Computed values

* trigonal Sc2C (discandium carbide) in No. 164, (0001) biaxial strain, ε = +0.5%: PBEsol density of states within about 0.2 eV of the Fermi energy 0.930 states/eV per atom, avg. Fermi velocity vF 2.104 10⁵ m/s, energy relative to the unstrained structure 0.705 meV atom⁻¹, average of the two in-plane principal stresses (tension taken as positive) 1.210 GPa
* monoclinic TaMo2CN2 in No. 8: WC density of states within about 0.2 eV of the Fermi energy 0.298 states/eV per atom
* tetragonal Mn2Ni3Ag in No. 123: vdW-DF-cx density of states within about 0.2 eV of the Fermi energy 0.614 states/eV per atom, spin polarisation in the vicinity of the Fermi level 9.55 %, maximum site-projected spin moment 3.284 μ_B
* cubic Cu (copper) in No. 225, (110) biaxial strain, ε = +1%: HSE06 density of states within about 0.2 eV of the Fermi energy 0.225 states/eV per atom, avg. Fermi velocity vF 14.51 10⁵ m/s